The recoil ejection of Cl from the surface of clean Mo(110) + 3.6 Cl/nm² (one trajectory with 4.735 eV imparted along the outward normal to the topmost atom, Cl, held to the surface by 3 Cl-Mo bonds, 0.84 nm² surface cell at 0 K) was studied in r²SCAN molecular dynamics, where its maximum restoring force on the Cl atom equals 2.06 eV/Å, its Cl rise at F_max equals 0.69 angstrom, its outgoing angle θ_out measured from the normal as the Cl gets clear of the surface equals 5 °, its surface-parallel component of the Cl kinetic energy at escape equals 0.01 eV, its kinetic energy of the substrate when Cl clears the surface equals 0.07 eV and its Δr_max of the slab atoms as the ejected Cl comes clear equals 0.14 angstrom. The etch step (*Si)GeH2F → *SiH + GeHF(g) (GeHF leaving) on Si(111):H with one H per top Si (surface area of 1.15 nm² per cell) was studied in r²SCAN+rVV10 (remark: other bonds change too; the saddle covers only a later part of the step), where its zero-point vibrational energy correction to the activation barrier equals -0.05 eV. Within PBE0-D3(BJ)//ωB97X-D3(BJ), the gas-phase dissociative ionization e⁻ + MgCl(NCO) → Mg(NCO)⁺ + Cl + 2 e⁻ (remark: not checked against measurements) is found to have a thermochemical threshold E_th(0 K) of 12.52 eV. the aqueous equilibrium [Ce(HO2)2(H2O)5]⁺ + HO2⁻ ⇌ [Ce(HO2)3(H2O)3] + 2 H2O (ligand, in any protonation state: peroxide) was studied in r²SCAN-D4/SMD//B3LYP-D4 with 12 explicit outer waters (remark: the same calculation in ωB97M-V/SMD missed its lab check; the method's mean absolute error on like measurements is 1.9 log units; Ce's f orbital was held fixed, which can move it by several kJ/mol), where its log10 of the association constant at 25 °C equals 5.0.